Simulation summary

a Si vacancy with added 2 H near the interface of nitrided SiO2 on 4H-SiC(11-20), 2.2 Å into the 4H-SiC from interface 1 | TASK (remark: one site in one model; a metastable level in HSE06; the passivant doesn't stay bonded at the defect; the defect moves or rebonds away from this site; includes a wider rearrangement of the stack; its rebonding leaves an atom further out short of a bond; its depth differs with its charge; the same calculation in HSE06 missed its lab check) | ε(+4/+3) − E$_{VBM}$, 4H-SiC: 0.37 eV